formula; case; method; remark; stable charge state q for EF anywhere in the Al₀.₂₅Ga₀.₇₅N band gap [e]
a Ga dangling bond (backed by three N) with added H near the interface of Si3N4 on the polar faces of Al0.25Ga0.75N; 0.6 Å into the Al0.25Ga0.75N from interface 1, the metal face, (0001), of Al0.25Ga0.75N against Si3N4; HISS; "one site in one model; shallow levels aren't counted; a lower structure may be missing; a form with H as a separate proton is probably lower"; 0.00
gallium on the aluminum site near the Al₂O₃/Al₀.₂₅Ga₀.₇₅N(0001) interface; a-Al₂O₃/Al₀.₂₅Ga₀.₇₅N(000-1) N-face, interface 2, 1.2 Å into the a-Al₂O₃, site bonded to 1 N and 4 O; DFT (r2SCAN); "one site in one model; shallow levels aren't counted"; 0.00